Calculated properties

At the r2SCAN meta-GGA level, Si on In's site at the I2 stacking fault on (0001) in indium mononitride (P6$_{3}$mc, no. 186) (in the q = +1 charge state) shows a Bader charge of Si at the site nearest the fault plane of 3.09 e, a nearest-neighbor distance of Si on the site nearest the fault plane of 1.808 Å, a net atomic charge of Si from Bader analysis, far from the fault of 3.10 e and a Si nearest-neighbour distance far from the fault plane of 1.803 Å. According to HSE06 hybrid DFT, cubic perovskite BaNbO$_{3}$ (Pm-3m, no. 221) (at the r2SCAN equilibrium geometry) has a mean Fermi velocity v$_{F}$ of 7.93 ×10⁵ m/s. At the DFT (PBEsol) level, wurtzite GaN with Li on 12.5% of the cation sites and Ti on 25% of the cation sites (stress-free, one quasi-random Ga30Ti12Li6N48 cell, single domain) (remark: not checked against measurements; functionals disagree widely) shows an e33 of 1.33 C/m2. At the HSE06-D3(BJ)//r²SCAN+rVV10 level, the reaction H* + H* → H2(g) (recombinative desorption) at the two atoms of one dimer (Si-H and Si-H) on otherwise adsorbate-free Si$_{0.5}$Ge$_{0.5}$(001)-2×1 (surface supercell of 2.46 nm²) (remark: not checked against measurements; one random arrangement of the alloy) shows a reaction energy including product desorption of 1.97 eV, a pre-desorption reaction energy (to adsorbed products) of 1.88 eV and a desorption energy of the gaseous product of 0.09 eV. According to DD-RSH-CAM, a Si-on-O substitution in hexagonal lanthanum sesquioxide (2d site, 4 La + 3 O neighbours, mean distance 2.60 Å) has a d$_{NN}$(Si–O) at q = 0 of 1.77 Å, a magnitude of the Si displacement from its lattice site for defect charge 0 of 1.21 Å, a d$_{NN}$(Si–La) at q = -2 of 2.70 Å and a magnitude of the Si displacement from its lattice site for defect charge -2 of 0.41 Å. According to optB88-vdW on rev-vdW-DF2 geometries, an ordered monolayer of the sulfonic acid C4H10O3S (R-SO3H → RSO3* + ½ H2, R = butyl) on bare W(110) (4.04 molecules per nm², 2 per cell) (remark: not checked against measurements) has a ΔE$_{rxn}$ per molecule (vs uncoated surface + gas, negative if favourable) of -2.90 eV. According to HSE06-D3//r²SCAN+rVV10, La(iPrCp)3 adsorbed on α-cristobalite SiO2(101) with 4.9 single silanols per nm² (associative (non-dissociative) adsorption at 0.61 nm⁻²) (remark: the same calculation in r2SCAN+rVV10 missed its lab check) has an adsorption energy (negative if bound) of -1.64 eV. According to optB88-vdW//r²SCAN+rVV10, the reaction MoO2Cl2 → MoOCl2* + O* at a full inhibitor layer of 3-hexyne (bound by hexyne → C6H9* + ½ H2; 3.2 per nm²), less one molecule per cell, on Ru(0001) (clean surface) (supercell area of 1.57 nm²) (remark: not checked against measurements) has a reaction energy from the separated reactants to the adsorbed products of -1.05 eV. At the PBE0-D3(BJ)//ωB97X-D3(BJ) level, the gas-phase ion-pair formation e⁻ + TiCl3(NHtBu) → TiCl3⁻ + NHtBu⁺ (rearranged) + e⁻ (remark: not checked against measurements) shows a reaction threshold energy from thermochemistry at 0 K of 6.16 eV. At the HSE06 on r²SCAN+rVV10 geometries level, a free-standing (011) slab of polar orthorhombic (Pca21) Hf$_{0.5}$Zr$_{0.5}$O$_{2}$ with 6 cation layers (1 O²⁻ per 75 Å² in excess on the positive surface with an equal deficit on the negative surface, 1×2 cell, Hf and Zr occupying alternate planes, polar along c) (remark: not checked against measurements) shows a surface energy per unit area (mean of both faces) of 1.50 J/m², an energy measured from that of the bulk P21/c monoclinic structure of 652.0 meV per cation, an energy of the parent bulk crystal relative to the bulk monoclinic (P21/c) phase of 66.5 meV per cation, an energy change ΔE on adding charges to the faces of the bare film, per pair (negative if exothermic) of -2.081 eV, an E$_{vac}$ at the face with positive polarisation charge referenced to E$_{vac}$ at the face with negative polarisation charge of 0.31 eV and an ionisation potential shift relative to the clean slab (measured from the bulk valence band maximum, averaged over the two faces) of -0.67 eV. According to CCSD(T)//ωB97X-D3(BJ), the splitting of a free TeI$_{4}$ molecule into neutral TeI$_{3}$ and I fragments (remark: not checked against measurements) has a ΔE$_{diss}$(0 K) of 1.01 eV. At the DD-r²SCAN level, a vacant Ge site neighboring a F-on-O substitution in rutile germanium(IV) oxide (P4$_{2}$/mnm, no. 136) (lowest formation energy configuration for each q) (remark: not checked against measurements) shows a defect relaxation volume in charge state -3 at E$_{F}$ = E$_{VBM}$ of 7.4 Å3, a relaxation volume of the defect with charge -3, electron chemical potential at the CBM of -17.7 Å3, a linear strain dependence of the formation energy under in-plane biaxial tension on (001), defect charge -3, Fermi level pinned at the valence band edge of -250 meV/% and a dE_f/dε (uniaxial stress ∥ [100], tensile ε > 0, q = -3, E$_{F}$ = E$_{VBM}$) of -65 meV/%. According to r²SCAN with semicore states, an O atom (bonded to 3 Ga and 1 Zn at 1.87 to 2.14 Å) in amorphous ternary oxide containing gallium and zinc in a mole ratio of 5 to 1 (undefected host, quenched structure no. 1) (remark: such values missed their lab check; a learned potential made the glass) has a ¹⁷O quadrupolar coupling constant C_Q of 1.84 MHz. According to transition-state theory on HSE06-D3(BJ)//r²SCAN+rVV10, the reaction C4H12NOSi* + H2 → C4H13NOSi + H* at a full inhibitor layer of bis(dimethylamino)dimethylsilane (bound by SiMe2(NMe2)2 + H* → SiC4H12N* + C2H7N; 1.7 per nm²) on amorphous HfO$_{2}$ film surface with an areal OH density of 6.7/nm² (in-plane cell area 1.19 nm², pressure of the gas 10 Pa) (remark: r2SCAN+rVV10 missed its lab check on layers' densities and losses; one patch of a glass that a learned potential made) has an Arrhenius activation energy of the reaction from the adsorbed state at 250 °C of 1.39 eV, a common logarithm of the forward reaction rate coefficient (per second, from the adsorbed state) at 250 °C of -4.6, a log10(k_−1/s⁻¹) for the reverse step at 250 °C of 7.9, an E$_{A}$ (Arrhenius) for volatile product desorption at 250 °C of 1.60 eV, a log10[k$_{des}$(product) (s⁻¹)] at 250 °C of 3.8 and a decadic logarithm of the reaction probability per incident molecule at 250 °C of -20.6. According to DFT (PBEsol), an In-on-Al substitution in cubic aluminum monophosphide (uncharged) has a separation between the indium atom and each of its 4 nearest phosphorus atoms of 2.51 Å and an In–P bond-stretching force constant (4 nearest P neighbours) of 6.4 eV/Å². At the ωB97M-V/SMD//B3LYP-D4 level, the aqueous oxidation of the Si-Si bond of Si(AsH2)(SiH3)(OH)-SiH3 (a cluster model of silicon with arsenic) by peracetic acid (reactants plus 3 explicit H2O, etchant conc. 1 M, multistep oxidative route) (remark: this method missed its lab check) shows a ΔE$_{el}$(separated reactants → reactant complex) of -41.7 kJ mol⁻¹, an E$_{el}$(TS1) − E$_{el}$(separated reactants) for Si–O bond formation with H transfer of 11.4 kJ mol⁻¹, a ΔE$_{elec}$ of the intermediate (adduct) vs. separated reactants of 2.5 kJ mol⁻¹, an electronic energy of the second transition state relative to the separated reactants (Si-O forms, Si-Si breaks and O-O breaks) of 21.8 kJ/mol and a relative electronic energy of the product complex (separated reactants set to zero) of -576.8 kJ mol⁻¹. At the transition-state theory on r²SCAN+rVV10 level, the reaction Si-N + HCl → Si-Cl + H-N of one molecule with one Si-N bond in SiOCN (amorphous, 11 at% H, model formula Si$_{40}$O$_{40}$N$_{18}$C$_{10}$H$_{14}$) (a single 1.81 Å bond taken as typical, Si under attack has 2 Si–O and 2 Si–N bonds, leaving N bridges 3 Si with angles of 106° and 127° to the attacked bond) (remark: not checked against measurements; the glass is a bond-switching model; rough, as the saddle's unstable mode wasn't resolved; no tunnelling or back reaction) shows a log10 of the frequency factor in s⁻¹ at 25 °C, zero-point term included of 11.4, a decadic logarithm of the rate coefficient in s⁻¹ for a molecule in the site neighbouring the bond at 400 °C of 0.6, a base-10 logarithm of the per-bond reaction rate in s⁻¹ under equilibrium with the gas phase (p = 1 bar, T = 400 °C) of -6.5, a log10 of the frequency factor in s⁻¹ at 400 °C, zero-point term included of 11.8, a decadic logarithm of the rate coefficient in s⁻¹ for a molecule in the site neighbouring the bond at 900 °C of 5.5 and a base-10 logarithm of the per-bond reaction rate in s⁻¹ under equilibrium with the gas phase (p = 1 bar, T = 900 °C) of -1.6. According to r²SCAN ΔSCF, Ga on Mg's site in MgO (Fm-3m) (charge -1, atom: Mg with 6 O at 1.95 to 2.12 Å, 4.3 Å from the defect) (remark: such values missed their lab check, which had only other elements; the frozen core may make Mg's shifts 10 to 20% too large) has a Mg 2p XPS chemical shift relative to the defect-free host of -0.75 eV, a Mg 2p initial-state CLS vs. defect-free bulk of -0.63 eV and a screening contribution to the Mg 2p binding-energy shift with respect to the pristine crystal of -0.12 eV. At the PBE0-D3(BJ)/SMD//B3LYP-D4 with no outer waters level, the aqueous conversion of [FeF3(H2O)2]⁻ (trigonal bipyramidal, quintet) to [FeF3(H2O)]⁻ (tetrahedral, quintet) (stoichiometry completed with H₂O(l)) (remark: not checked against measurements) shows a Gibbs energy change under standard-state conditions at 25 °C of -10.4 kJ mol⁻¹. According to RPBE//rev-vdW-DF2, aluminium triiodide (P2$_{1}$/c, no. 14) (remark: not checked against measurements) has a Gibbs energy of formation, harmonic approximation, 200 °C, I2 pressure 1 bar, from solid Al of -0.407 eV atom⁻¹, a Gibbs energy of formation, harmonic approximation, 300 °C, I2 pressure 1 bar, from solid Al of -0.353 eV atom⁻¹ and a Gibbs energy of formation, harmonic approximation, 400 °C, I2 pressure 1 bar, from solid Al of -0.300 eV atom⁻¹. According to ωB97M-V/SMD//B3LYP-D4, the aqueous cleavage of the Zn-O bond of Zn(OH)(H2O)2-OIn(OH)2(H2O) (a cluster model of an oxide of In, Ga, Zn or Sn, such as IGZO or ITO) by HF with H3O⁺ (3 further explicit waters, etchant at 1 mol/L, its parts already together, a path on which the metal first binds the new group) (remark: this method missed its lab check; the change with temperature is unreliable; the metal has fewer neighbors than in many solids, so may react far more easily than its film; the metal may hold too few waters; ωB97M-V's barriers on metals are below measured ones; forms with a further bridge, which can be much lower, were left out) has a Gibbs energy of activation at 80 °C taken as the largest increase from the reactants or any preceding minimum of 39.3 kJ mol⁻¹ and a base-10 logarithm of the per-bond Eyring rate in s⁻¹ at 80 °C and a pre-associated etchant concentration of 1 mol L⁻¹ of 7.1. At the RPBE//rev-vdW-DF2 level, H$_{2}$* → 2 H* on C$_{6}$H$_{6}$-precovered Mo(110) (2.3 C$_{6}$H$_{6}$/nm²) (A = 1.75 nm²) (remark: not checked against measurements) shows a reaction energy at infinite separation of the adsorbed species of -0.88 eV. According to ωB97M(2)//PBE0-D3(BJ), the gas-phase reaction LaBr2 → LaBr + Br (remark: not checked against measurements; a ground state's spin is unsure) has a bond dissociation energy at 298 K (as an enthalpy) of 442.4 kJ mol⁻¹. At the rev-vdW-DF2 level, the band of the symmetric C-H stretch of CH2 bonded to C and N (one mode per cell) at the reacting site after the step Si-H* + Hf(NEtMe)4 → Si-Hf(NEtMe)3* + HNEtMe on H/Si(100)-(2×1) at 1 ML coverage (one H on each dimerized Si) (simulation cell of 1.2 nm²) (remark: not checked against measurements; the product may have lower forms) shows an IR intensity per cell from the dynamic dipole normal to the surface of 3.9 km/mol.